| compound | symmetry | functional | remark | formation energy per atom [eV per atom] |
|---|---|---|---|---|
| RhPd | P4/mmm, #123 | SevenNet-0 (machine-learned potential) | - | 0.08 |
| NaKCl2 | R-3m, #166 | DFT (LDA) | doubtful: it includes the strain energy of another functional's geometry | -2.02 |
| Lu2Pd2Pb | P4/mbm | DFT (LDA) | doubtful: it includes the strain energy of another functional's geometry | -0.81 |
| Sc2In3AlN6 | P3m1, #156 | DFT-PBEsol | - | -0.79 |